Crystal	Space group	Case	Method	WF [eV]
TaTe4 (210)	P4/mcc, tetragonal	outermost layer Te, subsurface Te, half a plane of Te and Te	r2SCAN+rVV10	4.21